Calculated properties

r²SCAN gives a Sb dopant on a Pb site in Cs₂PbCrCl₆ in I4/m, #87 (1 in 4) (remark: doubtful: it includes the strain energy of another functional's geometry) an energy of substitution of 2.01 eV.

r²SCAN+SOC predicts that a neutral vanadium antisite on the Ta site (site 1 of 2) in VTa₂NbC₄ in I-4m2, #119 (32-atom cell, from the pure elements) has a ΔEf of 0.42 eV.

MVS predicts that CaPtZn₂ in R3m, #160 has a calculated VBM–CBM gap of 0.00 eV.

r²SCAN gives the (0 1 0) facet of Nb₃CN₂ in P2₁, #4 (15.6 Å film) an electronic density of states near the Fermi level (within about 0.2 eV) of 0.354 states/eV per atom.

GGA-PBEsol predicts that the (11-20) facet of SrSnS₃ in R-3, #148 (10.2 Å film) has a CBM depth below vacuum of 4.79 eV.

r²SCAN+rVV10 predicts that a Nb dopant on an Os site in OsClBr₃ in Cc, #9 (1 in 6) has a length of lattice vector a of 7.232 angstrom, a b lattice parameter of 14.35 angstrom, a unit-cell edge length c of 6.194 angstrom, a ⟨dNN⟩ (dopant site, 6-fold coordination) of 2.539 angstrom and a ΔV/V (per-atom volumes) of 0.297 %.

HSE gives an Ag dopant on a Lu site in M-type lutetium orthotantalate in C2/c, #15 (12.5% Ag) a calculated largest energy gap near the Fermi level of 3.855 eV and a calculated HOMO-LUMO gap of 1.535 eV.

r²SCAN+D3(BJ) gives ScBi₇O₄S₈ in I4mm, #107 a formation enthalpy of -1.07 eV per atom.

HSE predicts that a B dopant on an In site (site 3 of 3) in In₃GaAl₄As₈ in Cm, #8 (1 in 6) has a calculated largest energy gap near the Fermi level of 1.354 eV and a calculated HOMO-LUMO gap of 1.354 eV.

HSE predicts that the (100) surface of SrPtAl2Si in I4mm (10.5 Å film) has a calculated VBM–CBM gap of 0.00 eV.

HSE predicts that TiSiSb in P4/nmm, #129 has an electronic density of states near the Fermi level (within about 0.2 eV) of 0.369 states/eV per atom.

DFT-LDA gives a neutral O monovacancy (site 3 of 3) in thallium(I) metaphosphate (TlPO₃) in P2₁/c, #14 (40-atom cell, from the pure elements) (remark: doubtful: it includes the strain energy of another functional's geometry) a ΔEf of 3.91 eV.